DFT results

Ta7W (C2/m) by optB88-vdW -> calculated bandgap energy 0.00 eV
Ti2MoGe6 (C222), biaxially strained by +1% in the (001) plane, cell otherwise fixed by PBEsol -> calculated bandgap energy 0.00 eV
Ga3AlBSb5 (R3m), +3% biaxial strain in the (0001) plane by TASK -> calculated bandgap energy 0.00 eV
Y9Al3SO2 (P-3m1), [0001] axis strained uniaxially by +0.75% by r2SCAN -> calculated bandgap energy 0.00 eV
Cs2Rh2NiS4 (Cmme), (001)-plane biaxial strain: -1.6% by HSE06 -> calculated bandgap energy 0.66 eV
SrYF5 (P4/mmm) by DSH -> calculated bandgap energy 11.66 eV
AgAlPbO4 (I-4) by HLE17 -> calculated bandgap energy 0.00 eV
SnGe12C3 (Pm) by LDA -> calculated bandgap energy 0.00 eV
ZrCuAl (Imma) by HSE12s -> calculated bandgap energy 0.00 eV
Ba2Hf2ZrO8 (C2/m) by PBE0 -> calculated bandgap energy 6.42 eV
Ba3ScMn2O9 (P-3m1) by PBEsol (remark: not the ground state) -> calculated bandgap energy 0.00 eV
RbKCu4Cl4I2 (Pm) by DSH -> calculated bandgap energy 5.20 eV
Ni2In-type SrF2 (P6_3/mmc) by B3LYP -> calculated bandgap energy 8.44 eV
MgBi2O4 (C2/m), at 6 GPa by HSE06 -> calculated bandgap energy 2.79 eV
NiTa2Br12 (P-1) by HSE06 -> calculated bandgap energy 2.48 eV
Fe3PtPd4 (Pmmm) by PBEsol -> calculated bandgap energy 0.00 eV